Simulation summary

Crystal  Symmetry  System  Functional  Product of bulk resistivity and electron mean free path for current along a, with constant mean free path [×10⁻¹⁶ Ω m²]  Resistivity–mean free path product for transport along c, constant-λ approximation [×10⁻¹⁶ Ω m²]  Resistivity times electron mean free path (same λ for all states, from the directional mean of the conductivity) [×10⁻¹⁶ Ω m²]
CaCu4Al8  I4/mmm  r2SCAN structure  r2SCAN meta-GGA  18.7  19.1  18.8